We ran vdW-DF2 on a (11-20)-oriented surface of intermetallic SrYAu2Zn2 (No. 164) (film thickness 6.8 Å) (remark: doubtful: it includes the strain energy of another functional's geometry) and found that its specific surface energy is 0.78 J/m^2.
When La2Zn3GaGe4 (lanthanum zinc gallium germanide) (No. 115) is calculated with GGA-PBEsol, the near-Fermi-level density of states (DOS, window half-width ≈ 0.4 eV) is 0.350 states/eV per atom.